DFT results

Y2TaNbO8 [P-1] by DFT (PBE) (remark: doubtful: the cell and its end members may not have kept one structure) => mixing energy relative to YNbO4 and YTaO4 in the P21/c structure 0.137 meV atom⁻¹